Calculated properties

When a V_{O}^{0} center (next to 1 Ir, 1 Mo and 1 Ru) in Mo2RuIrO8 (Cmmm) (24-atom simulation cell) is calculated with PBE, the density of states within about 0.4 eV of the Fermi level is 0.472 states/eV per atom.

When Ru11Pt (Pmm2) is calculated with r2SCAN, the density of states within about 0.4 eV of the Fermi level is 0.869 states/eV per atom.

When a V_{Si}^{0} center (site 3 of 4) in SnSi4CGe4 (Cm) (30-atom simulation cell) is calculated with GFN1-xTB (tight binding), the density of states within about 0.4 eV of the Fermi level is 0.240 states/eV per atom.

We ran r2SCAN on ordered Sn0.25Si0.25Ge0.5 (Pm) and found that its density of states within about 0.4 eV of the Fermi level is 0.042 states/eV per atom.